Computed values

r2SCAN+rVV10 predicts that Sc,W-codoped polar orthorhombic ZrO2 (Pca2₁) with 6.25% Sc and 3.12% W on the cation sites (unstressed, disorder represented by a single Zr29Sc2WO64 quasirandom cell) has an effective coordination number of Sc of 6.5, an average length of bonds to Sc of 2.151 angstrom, an effective coordination number of Zr of 6.7, an average length of bonds to Zr of 2.144 angstrom, an effective coordination number of W of 6.2 and an average length of bonds to W of 1.963 angstrom.